DFT results

low-density non-crystalline InGaZnO₄ (mass density 5.24 g/cm³), Ga atom (bonded to 4 O at 1.80 to 1.91 Å), defect-free, quenched sample 4; LAK on r2SCAN geometries (remark: such values missed their lab check; a learned potential made the glass); ⁷¹Ga quadrupolar coupling constant C_Q: 18.2 MHz